antipolar orthorhombic (Pbca) Hf0.5Zr0.5O2 with Ca on 3.12% of the cation sites and compensating vacancies on 1.56% of the O sites, clamped to the polar phase's (111) plane at 0% biaxial strain, in its own lowest orientation, one quasi-random Zr16Hf15CaO63 cell by r2SCAN+rVV10 => effective coordination number of Ca 6.0, mean bond length of Ca 2.306 Å, effective coordination number of Hf 6.7, mean bond length of Hf 2.130 Å, effective coordination number of Zr 6.7, mean bond length of Zr 2.150 Å